Calculated properties

## gaseous COCl2, name: carbonyl chloride
G0W0@ωB97X-D3(BJ)//ωB97X-D3(BJ) results
remark: not checked against measurements
EB of occupied level 10 (numbered from the HOMO, degenerate levels grouped): 26.3 eV
EB of occupied level 11 (numbered from the HOMO, degenerate levels grouped): 28.1 eV
EB of occupied level 12 (numbered from the HOMO, degenerate levels grouped): 34.4 eV